Crystal	Symmetry	System	Functional	Remark	Surface energy [J m⁻²]
monoclinic Rh2In9(001)	P2_1/c, monoclinic	9.7 Å film	HSE06	doubtful: it includes the strain energy of another functional's geometry	0.83
tetragonal Y4N3(100)	I4/mmm, tetragonal	7.3 Å film	GGA-PBEsol	-	1.09
rhombohedral Fe6Ga(0001)	R-3m, rhombohedral	11.4 Å film	PET-OMat-S (machine-learned potential)	-	2.86
orthorhombic ScAlGe(100)	Cmcm, orthorhombic	7.9 Å film	GGA-PBEsol	-	1.37